First-principles data

## polar o-ZrO2 with 6.25% of the cations replaced by Y and 1.56% of the O sites left vacant as compensation, epitaxial constraint: polar phase (111), biaxial strain +2%, orientation of lowest energy for this phase, 1 SQS, Zr30Y2O63
LDA results
remark: not checked against measurements
film energy relative to the polar orthorhombic phase (Pca2_1) film: 0.0 meV per formula unit

## Ru(0001), with a quarter layer of O in hcp hollows (2×2), C atom (bonded to 3 H and C) of intact adsorbed EtI, coverage 0.99 per nm²
PBEsol ΔSCF on r2SCAN+rVV10 geometries results
remark: its lab check passed, but had no case like this
C 1s core-level binding energy relative to EF (calibrated against one experimental peak): 284.70 eV

## Si(100)-(2×1) with 0.5 ML NH2 and 0.5 ML H (one of each on every dimer, NH2 all on one side of the row), band of the symmetric N-H stretch of NH2 bonded to Hf and Si (one mode per cell) at the reacting site after the step N-H* + HfCl4 → N-HfCl3* + HCl, cell area 1.2 nm²
GGA-PBEsol results
remark: not checked against measurements; the product may have lower forms
integrated IR absorption intensity per cell, polarised along the surface normal: 5.0 km/mol

## α-cristobalite SiO2(101) with 4.9 single silanols per nm², O atom (in a molecule with no bond to the surface; bonded to C; accepting 2 H bonds from O) of intact adsorbed HCOOH, coverage 0.61 per nm²
r2SCAN on r2SCAN+rVV10 geometries results
initial-state Bader charge of O (no core hole): -1.23 e
Bader charge on O in the core-hole state, including the charge of the hole: -0.68 e
screening electrons gained by the adsorbate with the core hole (Bader count, which overstates charge transfer): 0.10